Computed values

In3Sc2YN6 (C2/m, no. 12); PBEsol (remark: without LO-TO splitting); maximum zone-center phonon frequency (no LO-TO splitting): 552 1/cm
ordered W0.5Mo0.5Si2 (Cmmm, no. 65); PET-MAD-S 1.6 (machine-learned potential) (remark: without LO-TO splitting); maximum zone-center phonon frequency (no LO-TO splitting): 436 1/cm
VTa2C3 (Immm, no. 71); MACE-MPA-0 (machine-learned potential) (remark: without LO-TO splitting); maximum zone-center phonon frequency (no LO-TO splitting): 664 1/cm
VCoNiSi3 (R3m); PBEsol (remark: without LO-TO splitting); maximum zone-center phonon frequency (no LO-TO splitting): 384 1/cm